Computed values

the reactant complex of the gas-phase ligand exchange PtCl2(CO)2 + Al(CH3)3 → Pt(CH3)Cl(CO)2 + Al(CH3)2Cl, singlet | ωB97X-D3(BJ) | Pt-Cl distance (bond that the reaction breaks): 2.31 Å | Pt-Cl Mayer bond order (bond that the reaction breaks): 0.65 | Al-C distance (bond that the reaction breaks): 1.97 Å | Al-C Mayer bond order (bond that the reaction breaks): 1.02 | Pt-C distance (bond that the reaction forms): 3.33 Å | Pt-C Mayer bond order (bond that the reaction forms): 0.06
F on an interstitial site at the (211) twin boundary in C11b-structured WSi2, 1 solute atom per 0.85 nm² | r2SCAN meta-GGA (remark: not checked against measurements) | Rice-Wang change in the work of separation per solute atom (negative if embrittling) (solute at its most stable site on either fracture surface): -3.78 eV | change in the work of separation per area (solute at its most stable site on either fracture surface): -0.71 J/m² | free-surface segregation energy from an interstitial site in bulk WSi2 (negative if bound) (solute at its most stable site on either fracture surface): -7.03 eV
amorphous SiO2 with 4.1 OH per nm², reaction [C5H9O2]* + MoO2Cl2 → Cl* + [C5H9O2]MoO2Cl at a full inhibitor layer of pivalic acid (bound by tBuCOOH + OH* → C5H9O2* + H2O; 2.8 per nm²), less one molecule per cell,, 1.45 nm² cell | HSE06-D3(BJ)//r2SCAN+rVV10 (remark: not checked against measurements; one patch of a glass that a learned potential made; the slab has a lower form) | transition-state energy (relative to the separated reactants): 1.01 eV | activation barrier (from the adsorbed state): 1.82 eV | reaction energy (from the separated reactants to the adsorbed products): 0.52 eV | reaction energy (from the separated reactants to the separated products): 0.42 eV
H in place of one Si atom 4.4 Å below the Si-terminated C54-TiSi2(111) surface, axes a < b < c, H sits at the side of the vacancy, whose formation is included | rev-vdW-DF2 (remark: this method missed its lab check on pure metals; the clean surface is partly reconstructed) | substitution energy (H taken from gaseous ½ H2, Si returned to solid Si): 1.87 eV